First-principles data

crystal	system	theory	remark	removal energy (at the easiest site found, with any ligands taken from the surface) [eV]
initially bare 4H-SiC(11-20), after adsorbing 7.5 HF per nm²	removal of one surface atom as SiF4(g), 1.07 nm² cell	rev-vdW-DF2//r²SCAN+rVV10	not checked against measurements; an upper bound	9.42
α-quartz SiO2(10-10) with 7.6 vicinal silanols per nm², after adsorbing 6.1 HCl per nm²	removal of one surface atom as SiCl4(g), 1.31 nm^2 surface supercell	rev-vdW-DF2//r²SCAN+rVV10	not checked against measurements; an upper bound	4.62
hydroxylated bixbyite Y2O3(111) (3.1 bridging OH nm⁻²) after exchange of 3.1 OH nm⁻² for Br	removal of one surface atom as YBr3(g), 1.94 nm^2 surface supercell	RPBE//r²SCAN+rVV10	not checked against measurements; an upper bound	5.34
aminated monoclinic HfO2(001), with 3.8 bridging NH2 and 3.8 bridging OH per nm², after adsorbing 7.6 HF per nm²	removal of one surface atom as H2O(g), 1.05 nm² cell	rev-vdW-DF2//r²SCAN+rVV10	not checked against measurements; a rebuilt layer, which a real surface needn't reach; an upper bound; the starting surface has a lower form	1.83
Cl-terminated Ge(100)-(2×1), one Cl per dimer atom, after substituting F for 1.6 Cl per nm²	removal of one surface atom as GeF2(g), 1.28 nm^2 surface supercell	rev-vdW-DF2//r²SCAN+rVV10	not checked against measurements; an upper bound	1.62
F/HfN(100) with 14.7 F atoms nm⁻² adsorbed on the originally clean surface	removal of one surface atom as HfF4(g), 0.81 nm^2 surface supercell	rev-vdW-DF2//r²SCAN+rVV10	not checked against measurements; a rebuilt layer, which a real surface needn't reach; an upper bound; r2SCAN+rVV10's magnetism here may be an artefact	2.75
initially bare monoclinic WO3(001), after replacing 3.7 O per nm² by 2 Cl each	removal of one surface atom as WO2Cl2(g), 1.08 nm² cell	r²SCAN+rVV10	not checked against measurements; an upper bound	3.94
(2×1)-reconstructed Si0.5Ge0.5(100) surface with every dimer atom capped by a single H, after adsorbing 19.6 × 10¹⁴ O atoms/cm²	removal of one surface atom as SiO(g), 1.23 nm^2 surface supercell	HSE06//r²SCAN+rVV10	not checked against measurements; a rebuilt layer, which a real surface needn't reach; an upper bound; one random arrangement of the alloy	5.44
initially clean m-ZrO2(001) with 2.8 HCl/nm² adsorbed (rearranged structure)	removal of one surface atom as H2O(g), 1.07 nm^2 surface supercell	HSE06//r²SCAN+rVV10	not checked against measurements; a rebuilt layer, which a real surface needn't reach; an upper bound	1.67
S-adsorbed Rh(100) (θ = 3.5 S/nm², initially adsorbate-free surface)	removal of one surface atom as Rh(g), 1.15 nm^2 surface supercell	r²SCAN+rVV10	not checked against measurements; an upper bound; its electronic state is in doubt	6.79
Br-adsorbed Cu(111) (θ = 18.2 Br/nm², initially adsorbate-free surface)	removal of one surface atom as CuBr(g), 0.66 nm^2 surface supercell	RPBE//r²SCAN+rVV10	not checked against measurements; a lower structure may exist; a rebuilt layer, which a real surface needn't reach; an upper bound; r2SCAN+rVV10's magnetism here may be an artefact	0.47
Cl-adsorbed Au(111) (θ = 10.3 Cl/nm², initially adsorbate-free surface)	removal of one surface atom as AuCl2(g), 0.87 nm^2 surface supercell	RPBE//r²SCAN+rVV10	not checked against measurements; a rebuilt layer, which a real surface needn't reach; an upper bound	0.79